crystal	space group	method	calculated electronic band gap [eV]
O6 Pt1 Ru2	P-3m1	HSE	1.41